Task: estimate the r2SCAN result for ordered Cd0.5Zn0.5S0.5Se0.5 (space group P3m1, no. 156) (+1.5% isotropic strain within the (0001) plane).
Answer: directional harmonic mean hole mass ⟨1/mh*⟩⁻¹ 0.389 mₑ, total energy per atom referenced to zero strain 3.178 meV/atom and half-trace of the in-plane stress tensor (compression negative) 1.514 GPa

Task: estimate the PET-OMat-S (machine-learned potential) result for Al2Ga3N6Sc (space group P31m, no. 157) (-0.5% isotropic strain within the (0001) plane).
Answer: total energy per atom referenced to zero strain 0.689 meV/atom and half-trace of the in-plane stress tensor (compression negative) -1.878 GPa

Q: What does HSE06@PBE give for PbZnSSe (space group P63mc) (on the lattice of PbCdSSe)?
A: The calculated direct gap Eg,dir is 1.569 eV.

Q: What does r2SCAN give for Co3Ni4Cu3 (space group P3m1) (+1% biaxial strain in the (0001) plane)?
A: The volume per atom is 11.0 A^3/atom.

Task: estimate the PBE result for Li4Nb3Mn3Te2O16 (space group Cm) (-2.4% uniaxial strain along [010]) (remark: not the ground state).
Answer: volume per atom 12.5 A^3/atom

Task: estimate the r2SCAN result for HfO9Pb3Zr2 (space group Cmmm, no. 65).
Answer: volume per atom 14.3 A^3/atom

Task: estimate the r2SCAN result for MnO7RbV2 (space group P2/c, no. 13).
Answer: magnetic moment 0.36 μB per atom

Task: estimate the PBE0@PBE result for an atomically thin sheet of CGe2O2 (isotropic in-plane strain of +1.5%).
Answer: E_vac − E_CBM 5.00 eV